Formula, Symmetry, Functional, Shear modulus [GPa], Young's modulus [GPa]
Sc5SbTe5, "Cm, monoclinic", r²SCAN, 35, 86
titanium tantalum nitride (Ti3TaN2), "P21/m, monoclinic", r²SCAN, 128, 322
neodymium titanium tin oxide (Nd4Ti3SnO14), "R-3m, rhombohedral", r²SCAN, 101, 257
Sm2Ir2Cd, Immm, r²SCAN, 33, 89